hybrid DFT (HSE06) gives the (110) surface of BeTlCl3 (space group C2/m) (13.5 Å film) a theoretical band gap of 5.48 eV.
DFT (r2SCAN) predicts that P_Se (5-fold site) in Ca1 Se4 Y2 (space group P2/m, no. 10) (1-in-16 replacement) (remark: doubtful) has a largest spin moment on one atom of 0.514 μB.
WC gives Al3 Ti4 (space group Cmmm, no. 65) a density of states within about 0.4 eV of the Fermi level of 0.699 states/eV per atom.
r2SCAN+SOC predicts that Ir2 La3 Pt1 Sn3(101̄0) (space group P6̄2m, no. 189) (d_slab = 6.5 Å) has a work function of 2.57 eV.
DFT (r2SCAN) predicts that Va_W⁰ (next to 3 Hf, 12 V and 1 W) in Hf1 V8 W3 (space group P3m1, no. 156) (36-atom host supercell, chemical potentials taken from the elemental phases) has a formation energy of 6.16 eV.
vdW-DF-cx predicts that S_O (site 4 of 7) in O7 Ta1 Y3 (space group P1̄, no. 2) (1-in-28 replacement) has a theoretical widest gap near the Fermi level of 3.122 eV and a theoretical gap between filled and empty levels of 3.122 eV.
r2SCAN+D3(BJ) gives Sn_Se in 1T-PtSe₂ (space group P3̄m1, no. 164) (1-in-18 replacement) a lattice constant a of 3.752 Å, a lattice constant c of 5.101 Å, a mean distance from the doped site to its 3 nearest neighbours of 2.680 Å and a change in volume per atom of -1.426 %.
hybrid DFT (HSE06) gives a neutral Ag vacancy (site 2 of 2) in Ba2Ag2Se3 (space group P-1) (28-atom cell, from the pure elements) (remark: doubtful: it includes the strain energy of another functional's geometry) a formation energy of 1.36 eV.